{"compound": "cubic BN", "space_group": "F-43m", "system": "Co-on-B substitution, charge -1, spin 3/2, about Td symmetry, nucleus: B with 4 N at 1.56 to 1.57 Å, 3.61 Å from the atom with the most spin, mean of 6 alike", "method": "HSE06", "remark": "in a test radical the isotropic part was over 25% off the all-electron value", "A(¹¹B) principal value (smallest in magnitude) [MHz]": -0.62, "middle ¹¹B hyperfine tensor eigenvalue (ordered by magnitude) [MHz]": -0.62, "boron-11 HFC principal value (largest in magnitude) [MHz]": 0.95, "core contribution to A_iso(¹¹B) [MHz]": 0.00}